Simulation summary

PBEsol ΔSCF on HSE06 geometries run on layer of (100)-oriented o-Hf0.5Zr0.5O2 with an amorphous SiO2 underlayer, added Al atom (bonded to 4 O at 1.74 to 1.84 Å; 1.2 Å into the orthorhombic Hf0.5Zr0.5O2 from the interface) at an O vacancy with 2 Al in place of Hf and Zr beside it (charge -2; 1.0 Å into the orthorhombic Hf0.5Zr0.5O2 from the interface) in a stack (remark: atoms' shifts narrowly missed their lab check; one small model of the interface; the alloy is an ordered stand-in) finished: core-level Al 2p binding energy (from the valence band maximum of orthorhombic Hf0.5Zr0.5O2, calibrated to one measured line) = 71.97 eV